At the transition-state theory on r2SCAN+rVV10 level, the reaction RuCpEt(CO)2 → Ru(C5H5)Et(CO)* + CO* (RuCpEt(CO)2 = dicarbonyl(cyclopentadienyl)(ethyl)ruthenium) at a full inhibitor layer of aniline (bound by aniline → C6H6N* + ½ H2; 5.4 per nm²), less one molecule per cell, on bare (111) face of copper (lateral cell area 1.48 nm², under 10 Pa of gas) (remark: not checked against measurements; a lower path may exist; a surface atom is drawn up, over an unknown barrier; from a constrained structure, not a true saddle; the final products' energy is unknown; the inhibitors move aside, over an unknown barrier; with estimated vibrations) shows a log10 of the net turnover frequency in s⁻¹ at 150 °C, neglecting competing reactions of -36.8, a log10 of the net turnover frequency in s⁻¹ at 250 °C, neglecting competing reactions of -30.2 and a log10 of the net turnover frequency in s⁻¹ at 350 °C, neglecting competing reactions of -25.6.
According to ωB97M-V//r2SCAN+rVV10, the reaction Hf(OiPr)4 → HfC12H28O4(H)* (in which the surface's Si-H bond parts, with what it took from the surface in brackets; Hf(OiPr)4 = tetraisopropoxohafnium) on Si(100)-(2×1), with one H on each dimer atom (2.36 nm² cell) (remark: not checked against measurements; other bonds change too) has a final-state energy with products adsorbed, relative to reactants at infinite separation of -0.70 eV.
According to transition-state theory on optB88-vdW//r2SCAN+rVV10, H2 adsorbed on a full inhibitor layer of butylphosphonic acid (bound by BuPO3H2 + OH* → PC4H10O3* + H2O; 3.4 per nm²) on amorphous MoO₃ with 4.1 OH/nm² (model of the native oxide on Mo) (A = 1.46 nm² per cell) (remark: r2SCAN+rVV10 missed its lab check on layers' densities and losses; one patch of a glass that a learned potential made; the reference surface relaxed to a lower form) has an Arrhenius parameter E_a of molecular desorption at 250 °C of 0.01 eV, a log10 of the molecular desorption rate constant in s⁻¹ at 150 °C of 12.5, a log10 of the molecular desorption rate constant in s⁻¹ at 250 °C of 12.5, a log10 of the molecular desorption rate constant in s⁻¹ at 350 °C of 12.5 and a log10 of the molecular desorption rate constant in s⁻¹ at 450 °C of 12.5.
At the RPBE//r2SCAN+rVV10 level, the reaction HfCp(NMe2)3 → C11H22HfN3* + H* (by C-H scission; HfCp(NMe2)3 = (cyclopentadienyl)tris(dimethylamido)hafnium) on bare TiC(100) surface (A = 1.21 nm² per cell) (remark: r2SCAN+rVV10 missed its lab check on barriers) shows an energy barrier with respect to the adsorbed state of 0.83 eV and a transition-state energy relative to the separated reactants of 2.60 eV.
At the transition-state theory on HSE06-D3(BJ)//r2SCAN+rVV10 level, the reaction Ru(EtCp)* + H2 → RuH* + EtCpH on Cu2O(100) with 5.6 bridging OH per nm² (a model of copper's native oxide), carrying the product of O-H* + Ru(EtCp)(NC4H4) → O-Ru(EtCp)* + pyrrole (lateral cell area 1.43 nm², under 10 Pa of gas) (remark: not checked against measurements; a spin crossing wasn't calculated; the precursor's own reaction is doubtful; with estimated vibrations) shows a lg(k/s⁻¹) for the reaction starting from the adsorbed state, 250 °C of -1.0.
According to rev-vdW-DF2//r2SCAN+rVV10, the reaction O-H* + HfCp(NMe2)3 → O-Hf(C5H5)(NMe2)2* + HNMe2 (HfCp(NMe2)3 = (cyclopentadienyl)tris(dimethylamido)hafnium) on hydroxylated monoclinic HfO₂(1̄11) surface with 2.3 terminal and 2.3 bridging OH groups per nm² (A = 1.31 nm² per cell) (remark: not checked against measurements) has a final-state energy with products adsorbed, relative to reactants at infinite separation of -1.37 eV, a reaction energy including product desorption, relative to the separated reactants of -0.71 eV and a byproduct desorption energy, E_des of 0.66 eV.
According to rev-vdW-DF2//r2SCAN+rVV10, the reaction Ru(dmbd)(CO)3 → C9H9O3Ru* + H* (by C-H scission, on the surface's metal atoms; Ru(dmbd)(CO)3 = tricarbonyl(2,3-dimethylbutadiene)ruthenium) on distorted cubic TaN(100), bare (A = 1.54 nm² per cell) (remark: r2SCAN+rVV10 missed its lab check on barriers; a structure isn't fully relaxed; includes a rearrangement of the surface; its electronic state is in doubt; other bonds change too; the adsorbed molecule has a nearly broken bond; the ideal slab's distortion is peculiar to this cell) has an energy barrier with respect to the adsorbed state of 0.91 eV.
According to transition-state theory on rev-vdW-DF2//r2SCAN+rVV10, (2,4-dimethylpentadienyl)(ethylcyclopentadienyl)ruthenium adsorbed on bare (0001) face of cobalt (lateral cell area 0.84 nm², under 10 Pa of gas) (remark: this method missed its lab check on desorption; a lower, reacted state exists) has a log10(equilibrium coverage) of the molecularly adsorbed species at 250 °C, as a fraction of sites and with reactions neglected of -4.3.
According to transition-state theory on optB88-vdW//r2SCAN+rVV10, tetrakis(dimethylamido)hafnium adsorbed on a full inhibitor layer of 1,3-diisopropylimidazol-2-ylidene (bound by IiPr → C9H15N2* + ½ H2; 1.9 per nm²) on bare Ru(0001) (1.57 nm² cell, gas at 10 Pa) (remark: not checked against measurements; with estimated vibrations) has a log10(equilibrium coverage) of the molecularly adsorbed species at 250 °C, as a fraction of sites and with reactions neglected of -7.0.
According to transition-state theory on rev-vdW-DF2//r2SCAN+rVV10, the reaction C4H9S* → C4H9* + S* at a full inhibitor layer of butanethiol (bound by BuSH → C4H9S* + ½ H2; 5.7 per nm²) on bare (111) face of iridium (A = 1.59 nm² per cell) (remark: r2SCAN+rVV10 missed its lab check on layers' densities and losses; the products may lie far above their lowest places; with estimated vibrations) has a log10 k_r (reverse reaction, k_r in s⁻¹) at 250 °C of 7.9.
At the transition-state theory on rev-vdW-DF2//r2SCAN+rVV10 level, the reaction Hf(NMe2)4 → Hf(NMe2)3* + NMe2* (Hf(NMe2)4 = tetrakis(dimethylamido)hafnium) at a full inhibitor layer of butylphosphonic acid (bound by BuPO3H2 → PC4H10O3* + ½ H2; 4.8 per nm²) on bare (111) face of platinum (lateral cell area 1.67 nm², under 10 Pa of gas) (remark: not checked against measurements; a surface atom is drawn up, over an unknown barrier; from a constrained structure, not a true saddle; the inhibitors move aside, over an unknown barrier; with estimated vibrations) shows a lg(k/s⁻¹) for the reaction starting from the adsorbed state, 250 °C of -24.5.
According to r2SCAN+rVV10, the reaction O-H* + Ta(NtBu)(NMe2)3 → O-Ta(NtBu)(NMe2)2* + HNMe2 (Ta(NtBu)(NMe2)3 = (tert-butylimido)tris(dimethylamido)tantalum) at a full inhibitor layer of (dimethylamino)trimethylsilane (bound by SiMe3(NMe2) + H* → SiC3H9* + C2H7N; 2.8 per nm²) on amorphous SiO₂ surface bearing 4.1 OH groups per nm² (A = 1.45 nm² per cell) (remark: not checked against measurements; one patch of a glass that a learned potential made; the slab has a lower form) has a final-state energy with products adsorbed, relative to reactants at infinite separation of 0.44 eV and a reaction energy including product desorption, relative to the separated reactants of 0.72 eV.